Simulation summary

| compound | symmetry | theory | result |
|---|---|---|---|
| Sr₄Au₃Sn | Pmm2 | r²SCAN | mean Bader charge (Sr) 1.35 e; mean Bader charge (Au) -1.37 e; mean Bader charge (Sn) -1.30 e |
| K₂SnSi₃O₉ | P6₃/m | r²SCAN | mean Bader basin volume (K) 20.1 Å³; mean Bader basin volume (Sn) 9.4 Å³; mean Bader basin volume (Si) 2.8 Å³; mean Bader basin volume (O) 16.4 Å³ |
| La6PtS5 | C2/m | r²SCAN+rVV10 | shear modulus 38.2 GPa; Young's modulus 99.1 GPa; Poisson ratio 0.30; density 6.39 g/cm³; hydrostatic bulk modulus 82.1 GPa; universal anisotropy index 0.79 |
| MnPt₂Zn₂ | Cmmm | r²SCAN | log moment slope with log volume 0.39; hydrostatic bulk modulus 152 GPa |